Calculated properties

Crystal, Case, Method, Remark, (0/-1) charge transition level above the VBM of Al0.25Ga0.75N [eV]
O vacancy close to the Al0.25Ga0.75N(0001)/Al2O3 interface, "1.1 Å into the amorphous Al2O3 from interface 2, the N face, (000-1), of Al0.25Ga0.75N against Al2O3", TASK, one site in one model; the glass itself may hold the carrier; the defect moves or rebonds away from this site; the same calculation in HSE06 missed its lab check, 3.61